When GeMoN4Na2 (space group I-4) is calculated with DFT (PBEsol), the formation enthalpy is -0.4 eV/atom. When PtSbSr (space group P-6m2) is calculated with DFT-LDA, the formation enthalpy is -1.0 eV/atom. When CuMg3Pt2 (space group Cmmm) is calculated with DFT (r2SCAN), the formation enthalpy is -0.6 eV/atom. We ran vdW-DF3-opt1 on PdScSi (space group P-6m2) and found that its formation enthalpy is -1.0 eV/atom. We ran DFT (r2SCAN) on AgCdCl6NaPb (space group R3) and found that its formation enthalpy is -1.4 eV/atom. We ran WC on MoNi2Pt (space group I4/mmm) (remark: doubtful: it includes the strain energy of another functional's geometry) and found that its formation enthalpy is -0.2 eV/atom. When As3BiS2Te4 (space group R3m) is calculated with r²SCAN+D3(BJ)-ATM, the formation enthalpy is -0.1 eV/atom. We ran hybrid DFT (HSE06) on Li2SnTe4Zn (space group I-42m) (remark: doubtful: it includes the strain energy of another functional's geometry) and found that its formation enthalpy is -0.7 eV/atom. We ran BEEF-vdW on NNiSiY (space group P4/nmm) (remark: doubtful: it includes the strain energy of another functional's geometry) and found that its formation enthalpy is -1.1 eV/atom. We ran hybrid DFT (HSE06) on CCa2Fe2Ge2 (space group C2/m) and found that its formation enthalpy is 0.1 eV/atom. When MgCdZn2S4 (space group I-4) is calculated with DFT (PBEsol), the formation enthalpy is -0.9 eV/atom. When L12 AuAg3 (space group Pm-3m) is calculated with RPA@r²SCAN, the formation enthalpy is -0.1 eV/atom.